Computed values

DFT-HSE06 run on tetragonal RbKO (P4/nmm, no. 129) finished: theoretical direct band gap = 3.38 eV
r2SCAN+U run on rhombohedral Ag2ScCrO4 (R-3m, no. 166) finished: heat of formation = -2.09 eV/atom
r2SCAN+rVV10 run on monoclinic Ge3O4F4 (P2/m, no. 10) finished: shear modulus of elasticity = 48 GPa, Young's modulus of elasticity = 120 GPa
DFT-r2SCAN run on full-Heusler Ru2VSi finished: magnetic moment = 0.00 μB per atom
DFT-r2SCAN run on tetragonal PrBiTe (P4/nmm, no. 129) finished: heat of formation = -1.32 eV/atom
DFT-r2SCAN run on orthorhombic NaPtAs (Pnma, no. 62) finished: magnetic moment = 0.00 μB per atom
DFT-r2SCAN run on cubic HfPtSi (F-43m, no. 216) finished: heat of formation = -1.11 eV/atom
DFT-r2SCAN run on orthorhombic TlZnCl3 (Pnma, no. 62) finished: density = 4.52 g/cm³, cohesion energy = 2.80 eV/atom
DFT-r2SCAN run on tetragonal Cu4SiO4 (I-4m2, no. 119) finished: volume = 14.5 Å3/atom
DFT-HSE06 run on Cs2RbAsF6 (Fm-3m) finished: magnetic moment = 0.00 μB per atom
DFT-PBE run on monoclinic Pt3Th2Cl14 (C2/m, no. 12) finished: density = 3.20 g/cm³, energy above the lowest-energy combination of other phases = -6 meV per atom, cohesion energy = 3.97 eV/atom
r2SCAN+rVV10 run on orthorhombic AcTe2S (Cmcm, no. 63) finished: heat of formation = -1.52 eV/atom
r2SCAN+U run on RbCoO2 (Pnma) finished: magnetic moment = 0.00 μB per atom
DFT-r2SCAN run on LiZnTlSb2 (Fmm2) finished: density = 6.47 g/cm³, energy above the lowest-energy combination of other phases = 148 meV per atom, cohesion energy = 2.18 eV/atom, electronic density of states at the Fermi level N(E_F) = 0.16 per eV per atom
DFT-PBE run on W2Ni3Os3 (Pm) finished: density = 17.22 g/cm³, energy above the lowest-energy combination of other phases = 29 meV per atom, cohesion energy = 7.09 eV/atom, electronic density of states at the Fermi level N(E_F) = 0.70 per eV per atom
r2SCAN+rVV10 run on monoclinic B14Se5 (C2, no. 5) finished: magnetic moment = 0.00 μB per atom
DFT-PBEsol run on trigonal CaRh2As2 (P3221, no. 154) finished: density = 6.83 g/cm³, electronic density of states at the Fermi level N(E_F) = 0.046 per eV per atom
r2SCAN+rVV10 run on PbICl (Pnma) finished: volume = 30.1 Å3/atom
DFT-r2SCAN run on cubic Ca2AgGa (Fm-3m, no. 225) finished: density = 4.34 g/cm³, energy above the lowest-energy combination of other phases = 45 meV per atom, cohesion energy = 2.84 eV/atom, electronic density of states at the Fermi level N(E_F) = 0.60 per eV per atom
r2SCAN+U run on CoUO4 (Imma) finished: density = 8.12 g/cm³, energy above the lowest-energy combination of other phases = -22 meV per atom
DFT-PBE run on tetragonal MgBeCl4 (I-4, no. 82) finished: magnetic moment = 0.00 μB per atom
PBEsol, harmonic run on tetragonal BiZnO2Br (P4mm, no. 99) finished: lowest non-acoustic phonon frequency at Γ using the PBEsol functional (negative values denote imaginary modes) = 75 cm-1, PBEsol wavenumber of the highest mode at q = 0 with no LO-TO correction = 473 cm-1, PBEsol frequency of the softest cell-doubling mode (negative values denote imaginary modes) = 23 cm-1, PBEsol minimum phonon frequency ω_min (negative if imaginary, otherwise set to 0) = 0 cm-1, maximum lattice vibrational frequency at the PBEsol level = 542 cm-1, mean vibrational frequency calculated with the PBEsol functional = 228 cm-1
DFT-PBE run on tetragonal Sc2Ni2SnTe (P-4m2, no. 115) finished: density = 6.49 g/cm³, energy above the lowest-energy combination of other phases = 44 meV per atom, cohesion energy = 4.65 eV/atom, electronic density of states at the Fermi level N(E_F) = 0.22 per eV per atom
DFT-HSE06 run on B1 AgF finished: heat of formation = -1.06 eV/atom; vs lab value: formation enthalpy -48.5 kcal/mol, or -1.05 eV/atom (NaCl type, 298 K)
DFT-PBE run on monoclinic SrSeO3 (P21/m, no. 11) finished: heat of formation = -1.89 eV/atom; vs lab value: SrSeO3 (phase not stated): formation enthalpy -250.4 kcal/mol (298 K)
DFT-r2SCAN run on CaAgAuAl2 (P4/nmm) finished: theoretical band gap E_g = 0.00 eV
DFT-r2SCAN run on tetragonal ZrO2 (I4/mmm, no. 139) finished: density = 3.07 g/cm³, energy above the lowest-energy combination of other phases = 228 meV per atom, cohesion energy = 7.31 eV/atom; vs lab value: ZrO2 (monoclinic, P21/c): density 5.89 g/cm³ (298 K), cohesive energy 7.562 eV per atom (0 K)
r2SCAN+rVV10 run on orthorhombic TlIr2Te2Cl3 (Cmcm, no. 63) finished: heat of formation = -0.63 eV/atom
DFT-r2SCAN run on rhombohedral Mn3Co7Ni2Ge4 (R-3m, no. 166) finished: heat of formation = -0.23 eV/atom
r2SCAN+rVV10 run on OsF4 (Fdd2) finished: heat of formation = -1.77 eV/atom
PBEsol+DMFT at 600 K with a fixed double counting, paramagnetic run on tetragonal MgMn3As2 (P4/nmm, no. 129), double counting: fixed, kelvin: 600 finished: E_g (DMFT, paramagnetic) = 0.0 eV, max. long-lived local moment m_z (DMFT, PM phase) = 3.8 μB, largest equal-time local moment along one axis in DMFT = 3.91 μB
DFT-PBE run on Y4N2S3 (C2/m) finished: volume = 21.4 Å3/atom